Calculated properties

We ran HSE06 on r2SCAN geometries on an O atom (bonded to 2 Ga and 1 Zn; 3.26 Å from the defect) at an O vacancy (charge +2; the missing O was bonded to 1 In, 2 Ga and 1 Zn; nearest metals In at 2.4 Å, Ga at 2.5 Å, Zn at 2.5 Å, Ga at 2.7 Å and Ga at 3.3 Å) in amorphous InGaZnO4 of low density (5.53 g/cm³) (remark: such values missed their lab check; a learned potential made the glass) and found that its nuclear quadrupole coupling constant C_Q of ¹⁷O is 5.57 MHz.